Simulation summary

r2SCAN meta-GGA gives BaIn2 (space group Imma) a R at λ = 450 nm of 62 %, a R at λ = 550 nm of 60 %, a R at λ = 633 nm of 59 % and a R at λ = 650 nm of 59 %.